First-principles data

As3I3P2Ti2 (space group Cm, no. 8) was studied in LDA, where its atomic volume equals 23.9 Å3/atom.
Within r2SCAN+rVV10, a sheet of Hf4N4Cl3Br (remark: doubtful) is found to have an E_vac − E_CBM of 3.89 eV.